BaSr2Zr2Nb2O12 [R3m]; DFT-LDA (remark: doubtful: it includes the strain energy of another functional's geometry); ΔEf -3.55 eV per atom
rock-salt RbBr [Fm-3m]; PBE+D3 (remark: doubtful: it includes the strain energy of another functional's geometry); ΔEf -2.35 eV per atom; vs expt.: formation enthalpy -389 kJ/mol (298 K)
ZrWN2 [P-6m2]; PET-OMAD-S (machine-learned potential); ΔEf -0.94 eV per atom
CoNiPd2Ge2Si2 [Pm]; DFT (PBEsol); ΔEf -0.43 eV per atom
Ti4Ni3PtSi4 [P-43m]; DFT (PBEsol) (remark: doubtful: it includes the strain energy of another functional's geometry); ΔEf -0.84 eV per atom
WMoS2Se2 [Pm]; r²SCAN+D3(BJ); ΔEf -0.84 eV per atom
CoCrS2Br2 [Pmm2], 2D sheet, 1 ML; rev-vdW-DF2; ΔEf -0.68 eV per atom
Ca2TiNbO6 [P4/mmm]; DFT (PBE); ΔEf -2.95 eV per atom
In2Al3AsSb4 [R3m]; MACE-MPA-0 (machine-learned potential); ΔEf -0.15 eV per atom
Cd4Zn2Te3S3 [C2]; DFT-LDA; ΔEf -0.47 eV per atom
LiMg7 [Im-3m]; DFT (PBE); ΔEf 0.00 eV per atom
Zr2SO3 [Pmn21]; DFT (PBEsol); ΔEf -2.85 eV per atom
vacancy-ordered double perovskite Rb2SnCl6 [Fm-3m]; rSCAN (remark: doubtful: it includes the strain energy of another functional's geometry); ΔEf -1.74 eV per atom; vs expt.: formation enthalpy -1.761 eV/atom (single crystal, 298 K)
In3GaAlP5 [R3m]; r2SCAN meta-GGA; ΔEf -0.44 eV per atom
AuCu2AsSeS3 [Cm]; PBE+D4; ΔEf -0.11 eV per atom
Al2CTe [R3m]; MACE-MPA-0+D3(BJ) (machine-learned potential); ΔEf 0.01 eV per atom
InAlO3 [R32]; r2SCAN meta-GGA (remark: doubtful: it includes the strain energy of another functional's geometry); ΔEf -2.46 eV per atom
SnMoS2Se2 [Pm]; PET-OMAD-S (machine-learned potential) (remark: doubtful: it includes the strain energy of another functional's geometry); ΔEf -0.33 eV per atom
BAlN2 [Pmn21]; r²SCAN+rVV10 (remark: doubtful: it includes the strain energy of another functional's geometry); ΔEf -1.27 eV per atom
WSiC2 [R3m]; WC (remark: doubtful: it includes the strain energy of another functional's geometry); ΔEf 0.29 eV per atom
TaGeSi [P3212]; PET-MAD-S 1.6 (machine-learned potential); ΔEf -0.31 eV per atom
ZrP2 [Pnma]; RPBE (remark: doubtful: it includes the strain energy of another functional's geometry); ΔEf -0.95 eV per atom
Si3GeC2O2S2 [P1]; DFT (PBE); ΔEf -0.63 eV per atom
TiSiO4 [C2]; LAK (remark: doubtful: it includes the strain energy of another functional's geometry); ΔEf -3.14 eV per atom